1. the gas-phase dissociative electron attachment e⁻ + MoMe5 → MoMe4 + CH3⁻: ωB97M-V//ωB97X-D3(BJ) (remark: not checked against measurements) thermochemical threshold energy at 0 K 1.17 eV
2. decomposition of adsorbed Al(CH3CH(CH2)CH3)3I to adsorbed Al(CH3CH(CH2)CH3)3 and adsorbed I on Al3Sc(111) terminated by both Al and Sc: harmonic transition-state theory on r2SCAN+rVV10//rev-vdW-DF2 (remark: the same calculation in rev-vdW-DF2 missed its lab check on barriers) log10 of the backward rate constant in s⁻¹ (300 °C, per site at unit coverages) 6.8
3. monoclinic Ga2O3, N_O, O sublattice position coordinated by 3 Ga atoms, mean separation 1.91 Å, total spin magnetization 1 μB (charge state +4), 0 μB (charge state +3): DD-r2SCAN (remark: it has rearranged away from the named sites; the same atoms are lower as another defect; one charge is never the lowest (negative U); the spin is unsure) mass-weighted displacement ΔQ between the charge states (+4/+3) 3.27 amu^½ Å, largest displacement of an atom between the charge states (+4/+3) 0.33 Å
4. O vacancy with added H near the amorphous Al2O3/amorphous SiO2 interface, 1.2 Å into the a-Al2O3 from interface 1: HSE06 (remark: one site in one model; not checked against measurements) binding energy (positive if bound) relative to a free H atom (charge +1 before and after) 3.67 eV, binding energy (positive if bound) relative to a free H atom (charge 0 before and after) 2.05 eV, binding energy (positive if bound) relative to a free H atom (Fermi level at the CBM of amorphous Al2O3) 3.93 eV
5. GaN, nearest-neighbor F_i–O_N pair, ground-state structure at each charge state q: DD-r2SCAN (remark: not checked against measurements) relaxation volume (charge 0) 8.4 Å³, slope of the formation energy with tensile biaxial strain in the (001) plane (charge 0) -88 meV/%, slope of the formation energy with tensile strain under uniaxial stress along [100] (charge 0) -30 meV/%
6. InGaZnO4 in the amorphous phase, O atom (bonded to 1 In, 2 Ga and 1 Zn; 2.44 Å from the defect) at interstitial H (charge -1; as a hydroxyl; nearest metals Ga at 2.3 Å, Ga at 2.4 Å, Zn at 2.4 Å, In at 2.6 Å and Zn at 2.7 Å): r2SCAN (remark: such values missed their lab check; a learned potential made the glass; it may ionize in a larger cell; metals trap two of the electrons, and in HSE06 such forms are almost never as stable as charge +1; includes a lasting rearrangement of the glass) quadrupole coupling C_Q of ¹⁷O -1.87 MHz, field-gradient asymmetry η 0.32
7. α-cristobalite SiO2(101) with 4.9 single silanols per nm², C atom (in C8H21HfN2O2; bonded to 3 H and N; one of 2 alike) of the adsorbed product of the step O-Hf(NEtMe)3* + glycol → O-Hf(NEtMe)2(OCH2CH2OH)* + HNEtMe (earlier: Hf(NEtMe)4 binds at O-H and loses NEtMe as HNEtMe), coverage 0.61 per nm²: r2SCAN ΔSCF on r2SCAN+rVV10 geometries (remark: its lab check passed, but had no case like this; the product may have lower forms) core-level C 1s binding energy (from the vacuum level of the adsorbate-free surface, calibrated to one measured line) 290.91 eV
8. C54-Si2Ti, nearest-neighbor V_Ti–Cr_Ti pair, lowest-energy structure on the migration pathway: r2SCAN (remark: not checked against measurements) local moment on the solute 0.4 μB, change in the total moment from the defect 0.3 μB
9. bare TiN(100) versus amorphous SiO2 with 4.1 OH per nm², initial uptake of (1-ethyl-1,4-cyclohexadiene)(ethylbenzene)ruthenium after the inhibitor acetic acid (100 Pa; a layer with a one-molecule gap in each cell wherever it stays), precursor at 10 Pa: transition-state theory on r2SCAN+rVV10 (no better than guessing on published processes) (remark: this method missed its lab check on sticking probabilities; first steps on ideal surfaces, not a film's selectivity; one patch of a glass that a learned potential made; the limits are for a further step that takes 1 s or no time; the reference surface relaxed to a lower form; the slab has a lower form; this approach missed its lab check on selectivity; uptake on SiO2 is rough; uptake on TiN(100) is rough) lower limit of log10 of the uptake rate on TiN(100) over that on SiO2 (150 °C) -11.6, lower limit of log10 of the uptake rate on TiN(100) over that on SiO2 (250 °C) -9.2, upper limit of log10 of the uptake rate on TiN(100) over that on SiO2 (150 °C) -7.0, upper limit of log10 of the uptake rate on TiN(100) over that on SiO2 (250 °C) -2.8
10. monoclinic HfO2, Co_Hf, charge -1, spin 2, about C1 symmetry, nucleus: O with 1 Co at 1.92 Å and 2 Hf at 2.04 to 2.12 Å, 1.92 Å from the atom with the most spin: DD-PBE0 on HSE06 geometries isotropic ¹⁷O hyperfine coupling a -19.2 MHz, axial ¹⁷O hyperfine coupling b (A∥ = a + 2b) -4.54 MHz, quadrupole coupling eQVzz/h of ¹⁷O -2.53 MHz, net spin on the atom (in its Voronoi cell) 0.192 electrons
11. Rh_6 cluster on the clean TaC(100) surface, unreacted with the surface: r2SCAN+rVV10 (remark: this method missed its lab check; a larger cell may hold a lower, longer shape) energy of the heaped or upright form less the flat-lying form 0.29 eV
12. otherwise H-covered Si(110), reaction GeH4(g) → GeH3* + H* (dissociative adsorption) at two bonded surface atoms (bare Si and bare Si), 1.25 nm² cell: r2SCAN+rVV10 length of the new Ge-Si bond in the product 2.39 Å, length of the new H-Si bond in the product 1.50 Å
13. α-Al2O3, Sb_Al, total spin moment of 0 μB in the 0 charge state and 1 μB in the -1 charge state: HSE06 + one-dimensional multiphonon theory (remark: from an extrapolated curve; such values missed their lab check badly, and real capture can be far faster) direct multiphonon capture cross-section at 300 K (electron capture at charge 0) 3.7e-16 cm², direct multiphonon capture cross-section at 150 K (electron capture at charge 0) 3.6e-16 cm², direct multiphonon capture cross-section at 450 K (electron capture at charge 0) 3.8e-16 cm², direct multiphonon capture coefficient at 300 K (electron capture at charge 0) 7.1e-09 cm³/s, activation energy of the capture cross-section near 300 K (electron capture at charge 0) 0.00 eV
14. initially bare TiN(100), after replacing 5.6 N per nm² by O, 0.71 nm² cell: r2SCAN+rVV10 (remark: from a provisional projection) mean ICOHP of the intact back bonds to N before the modification (surface Ti bonded to 2 O of the added atoms) -3.60 eV, mean ICOHP of the intact back bonds to N after the modification (surface Ti bonded to 2 O of the added atoms) -3.86 eV
15. the Ir vacancy on fcc Ir(111), ideal cut: r2SCAN (remark: not checked against measurements) formation energy (against the bulk) 1.60 eV
16. thermal ALD of CuAl2 on Al-terminated θ-CuAl2(001) from [CuCl]3, then Al(CH3)3, then H2, doses: 10 Pa for 2 s then 100 Pa for 10 s then 100 Pa for 10 s, with 5 s purges: a mean-field microkinetic model on r2SCAN+rVV10//rev-vdW-DF2 (worse than guessing on published processes) (remark: this model missed its lab check; growth from the precursor alone may be false; saturation is unsure, as dense layers rebuild the surface; self-limited growth, off the film's composition) net Al growth per cycle (100 °C) 0.00 atoms/nm², net Cu growth per cycle (100 °C) 9.2 atoms/nm²
17. an extra La atom in amorphous Al2O3, charge +3, Fermi level at mid-gap, mean over cells' lowest sites: HSE06 on r2SCAN geometries (remark: not checked against measurements; a learned potential made the glass; the glass settled further in some cells) solution energy (against a free La atom) -7.66 eV
18. amorphous indium gallium zinc oxide with an atomic ratio of In:Ga:Zn = 1:3:6, Zn atom (bonded to 3 O; to 4 O without the defect; 2.33 Å from the defect) at an O vacancy holding one H (charge +1; as H on metal; the missing O was bonded to 1 Ga and 3 Zn; nearest metals Zn at 1.8 Å, Zn at 1.9 Å, Zn at 2.3 Å, Ga at 2.8 Å and Zn at 3.3 Å): r2SCAN (remark: not checked against measurements; a learned potential made the glass; without the cell's charged background, about 0.2 eV higher per unit of positive charge; with the core hole its sign may differ) initial-state Zn 1s binding-energy shift (relative to its element's mean in the defect-free film) 0.72 eV, initial-state Zn 1s binding-energy shift (relative to the same atom without the defect) 0.68 eV
19. Li2PdIn (space group F-43m): RPBE lattice constant a 6.490 Å
20. complex of one oxygen vacancy and 2 hydrogen atoms near the a-HfO2/a-InGaZnO4 interface, 5.7 Å into the a-HfO2 from interface 1: r2SCAN (remark: one site in one model; a lower structure may be missing; the passivant doesn't stay bonded at the defect; includes a wider rearrangement of the stack; not checked against measurements) passivation reaction energy (negative if exothermic) exchanging atoms with H2 molecules (Fermi level at mid-gap of amorphous InGaZnO4) -3.38 eV
21. HfO4Zr (space group Pc), Pt_Hf, total magnetization (μB): 0 for q = -2, 1 for q = -3, metastable minimum for q = -3: r2SCAN (remark: one charge is never the lowest (negative U); the host also self-traps holes; such values missed their lab check) emission width at 0 K (hole capture at charge -3) 0.59 eV
22. Cl–Ba pair (neutral atoms, isolated), lowest electronic state found, unrestricted calculation: scalar-relativistic r2SCAN net number of unpaired spins (1.4 Å apart) 1, net number of unpaired spins (1.5 Å apart) 1, net number of unpaired spins (1.6 Å apart) 1, net number of unpaired spins (1.8 Å apart) 1, net number of unpaired spins (2 Å apart) 1, net number of unpaired spins (2.2 Å apart) 1
23. Rh2Si (space group Pnma), Si on Rh's site paired with one Rh vacancy: RPBE (remark: not checked against measurements) binding energy (positive if they attract) (Rh vacancy and Si on Rh's site) 0.27 eV
24. amorphous indium gallium zinc oxide with an atomic ratio of In:Ga:Zn = 1:3:2, O atom (bonded to 2 Ga and 1 Zn at 1.86 to 1.93 Å), non-defective cell, melt-quench realization 5: HSE06 on r2SCAN geometries (remark: such values missed their lab check; a learned potential made the glass) quadrupole coupling C_Q of ¹⁷O 5.06 MHz
25. AlN, nearest-neighbor V_N–C_N pair, charge -1, spin 1/2, about Cs symmetry, nucleus: Al with 2 N at 1.90 Å and 1 C at 1.92 Å, 3.15 Å from the atom with the most spin: r2SCAN on HSE06 geometries (remark: the isotropic part lacks core polarization) isotropic ²⁷Al hyperfine coupling a 186 MHz, axial ²⁷Al hyperfine coupling b (A∥ = a + 2b) 12.5 MHz
26. the gas-phase reaction AlHMe2 → AlMe + CH4: transition-state theory on ωB97M-V//PBE0-D3(BJ) (remark: not checked against measurements) log10 of the high-pressure rate constant in s⁻¹ (200 °C) -21.6, log10 of the high-pressure rate constant in s⁻¹ (300 °C) -15.4, log10 of the high-pressure rate constant in s⁻¹ (400 °C) -11.1
27. grain boundary diffusion of Cd along the Σ5 (310)[001] symmetric tilt grain boundary in fcc Cu: RPBE (remark: the same calculation in r2SCAN missed its lab check) activation energy including any defect formation (along [1-30]) 1.49 eV
28. tin-doped R3m InGaZnO4 with a dopant concentration of 3.1×10²¹ cm⁻³ (25% of the gallium sites), Ga and Zn ordered into separate layers, periodic impurities in the neutral charge state, lattice vectors from r2SCAN before doping, SOC off: HSE06 on r2SCAN geometries (remark: this method missed its lab check; the Fermi level is uncertain) Fermi level above the valence band edge 4.397 eV, rise of the absorption edge 1.408 eV
29. amorphous Si46N32C26H28 (SiCN:H, [H] = 21 at.%), reaction Si-C + H2O → Si-OH + H-C of one molecule with one Si-C bond, attack at the Si of one SiN2C2 unit, 1.91 Å bond picked for low final-state energy, leaving C attached to 1 H and 3 Si at 84°, 114° and 122° to this bond: rev-vdW-DF2 on r2SCAN+rVV10 geometries (remark: barely checked against measurements; the glass is a bond-switching model; this glass's gap and easiest reactions may be those of defects; probably about 0.2 eV too low, to judge by coupled cluster on molecules) transition-state energy (relative to the free gas and the empty glass) 0.97 eV, activation barrier (from the molecule's lowest state beside the bond) 1.60 eV
30. Co–La pair (neutral atoms, isolated), in the lowest electronic state located: scalar-relativistic r2SCAN highest occupied orbital energy (0.3 Å apart) -2.09 eV, highest occupied orbital energy (0.35 Å apart) -6.37 eV, highest occupied orbital energy (0.4 Å apart) -2.63 eV, highest occupied orbital energy (0.45 Å apart) -3.00 eV, highest occupied orbital energy (0.5 Å apart) -3.15 eV, highest occupied orbital energy (0.6 Å apart) -3.25 eV
31. reconstructed hydroxylated hexagonal La2O3(0001) with OH groups after adsorption of 3.3 HCl/nm², 1.20 nm² surface cell: r2SCAN+rVV10 (remark: a rebuilt layer, which a real surface needn't reach) shift of the vacuum level from the unmodified surface (against the potential deep in the slab) 2.24 eV
32. gas-phase reaction of Zn(C2H5)2 with HN(CH3)2 to form Zn(N(CH3)2)(C2H5) by proton transfer and C2H6 elimination: ωB97X-D3(BJ) Zn-C distance (reacting bond in the first reactant) 1.96 Å, Zn-C Mayer bond order (reacting bond in the first reactant) 0.97, Hirshfeld charge on the Zn in the first reactant 0.48 e, H-N distance (reacting bond in the second reactant) 1.01 Å, H-N Mayer bond order (reacting bond in the second reactant) 0.98